| compound | symmetry | functional | result |
|---|---|---|---|
| InGaAlP3 | P3m1, no. 156 | PET-OMAD-S (machine-learned potential) | elastic constant C44 31.37 GPa |
| LuCoFeO4 | R3m, no. 160 | PET-OMat-S (machine-learned potential) | elastic constant C44 60.10 GPa |
| Cd3SeTe2 | P3m1, no. 156 | PET-OMAD-S (machine-learned potential) | elastic constant C44 12.16 GPa; Poisson's ratio (Hill average) 0.353; longitudinal speed of sound in a polycrystal 3.284 km/s; transverse speed of sound in a polycrystal 1.566 km/s; elastic Debye temperature 164.9 K |
| AuCoIn | P63/mmc, no. 194 | SevenNet-l3i5 (machine-learned potential) | elastic constant C44 1.78 GPa |
| CoAgCu2Al6 | P3m1 | SevenNet-l3i5 (machine-learned potential) | elastic constant C44 33.31 GPa; Poisson's ratio (Hill average) 0.355; longitudinal speed of sound in a polycrystal 5.551 km/s; transverse speed of sound in a polycrystal 2.633 km/s; elastic Debye temperature 354.5 K |
| ordered Cd0.5Zn0.5Se | P3m1, no. 156 | Stillinger-Weber (force field) | elastic constant C44 24.49 GPa |
| NiAg | R-3m | EAM (force field) | elastic constant C44 33.46 GPa; Poisson's ratio (Hill average) 0.367; longitudinal speed of sound in a polycrystal 4.309 km/s; transverse speed of sound in a polycrystal 1.974 km/s; elastic Debye temperature 271.2 K |
| Ba2ZrSnO6 | P4/mmm, no. 123 | PET-MAD-S 1.6 (machine-learned potential) | elastic constant C44 94.11 GPa |